Simulation summary

Calculations on triclinic ordered Ba2Cu2Te0.5S0.5Se2 (P-1) with DFT-HSE06 (remark: doubtful: the cell and its end members may not have kept one structure) yield an energy of mixing from Ba2Cu2SSe2 and Ba2Cu2TeSe2 in the C2/m structure of 19.88 meV/atom.